DFT results

We ran r2SCAN meta-GGA on Ca2TaSbO7 (Imma) and found that its net magnetic moment is 0.00 μB/atom.

We ran r2SCAN meta-GGA on AgNiAlCl6 (R3) (remark: the magnetic order is undecided) and found that its net magnetic moment is 0.22 μB/atom.

When the point defect P_S in AlBeZn3AsS4 (P2_1) is calculated with the study of a defect (r2SCAN, along one configuration coordinate), the defect's Huang-Rhys factor is 9.5 and the room-temperature width of the acceptor's emission band is 0.33 eV.

When Al2CaO4-II (without spin polarization) is calculated with r2SCAN meta-GGA, the formation energy is -3.32 eV/atom. As measured, Al2CaO4 (P21/c) has a formation enthalpy of -2321.3 kJ/mol (298 K).

When PbS (Pnma) is calculated with G₀W₀@r2SCAN (with r2SCAN's spin-orbit coupling added), the computed least direct gap by G0W0 with spin-orbit coupling is 1.41 eV and the computed excess of the least direct gap over the band gap by G0W0 with spin-orbit coupling is 0.00 eV.

We ran r2SCAN+rVV10 on TcSnBi14As8S12 (P3m1) and found that its volume is 25.8 Å³/atom.

We ran r2SCAN meta-GGA on a (01-12) slab of RhLuO3 (R-3) (on: cation) (remark: with the H2O split) and found that its adsorption energy of H2O on a metal or metalloid ion is -1.54 eV and its adsorption energy of H2O on a metal or metalloid ion less that of NH3 is 0.08 eV.

We ran r2SCAN meta-GGA on the (111) surface of MgZrNi4 (F-43m) (no spin) and found that its surface energy is 2.06 J/m2.

We ran RPBE on the (131) surface of ZrSn2 (Fddd) and found that its adsorption energy of N by RPBE is -0.92 eV.

We ran r2SCAN meta-GGA on the (01-11) surface of NiZrTe2 (P-3m1) (no spin) and found that its surface energy is 0.22 J/m2.

We ran r2SCAN meta-GGA on PdNi2Ta (P2_1/m) and found that its bulk modulus is 235 GPa.

When a (11-20) slab of HgK2 (P6_3/mmc) is calculated with r2SCAN+rVV10, the surface energy is 0.07 J/m2.

When AgYF4 (P3) is calculated with an optimally tuned hybrid with spin-orbit coupling, the computed band gap is 7.34 eV.

We ran r2SCAN meta-GGA on CaRhPdSi (Cmcm) and found that its net magnetic moment is 0.00 μB/atom.

When Hg2Ra9Se9 (I4/mmm) is calculated with r2SCAN+rVV10, the volume is 37.9 Å³/atom.

When Cu2ZrSiS5 (C2) is calculated with r2SCAN meta-GGA, the density is 3.63 g/cm³, the energy above competing phases is 113 meV/atom and the cohesive energy is 4.50 eV/atom.

When the (010) surface of ScGe4 (Cmcm) is calculated with r2SCAN meta-GGA, the work function is 4.53 eV.

When Zr2Gd2O7 (Cc) is calculated with HSE06 hybrid DFT, the computed band gap is 5.63 eV.

We ran r2SCAN meta-GGA on LiSr2AlAs2Se (P2/m) and found that its net magnetic moment is 0.00 μB/atom.

When CdPdSb (F-43m) is calculated with r2SCAN meta-GGA, the computed band gap is 0.00 eV.

We ran r2SCAN+rVV10 on BaMgZnSe3 (Cmcm) and found that its net magnetic moment is 0.00 μB/atom.

We ran HSE06 hybrid DFT on W3La2O12 (P-42_1m) and found that its formation energy is -2.70 eV/atom. In the lab, W3La2O12 (C2/c) shows a formation enthalpy of -4540 kJ/mol.

We ran r2SCAN meta-GGA on LaNiIn (P-62m) and found that its computed band gap is 0.00 eV.

When a (10-10) slab of La2NS (P6_3/mmc) is calculated with r2SCAN meta-GGA, the surface energy is 0.80 J/m2.